[B2GP-PLYP-D3(BJ)//ωB97X-D3(BJ)] CF3CH2 + CHF2 dissociation channel of the isolated CF3CH2CHF2 molecule, parent molecule: 1,1,1,3,3-pentafluoropropane (remark: not checked against measurements): bond dissociation energy at 0 K = 3.93 eV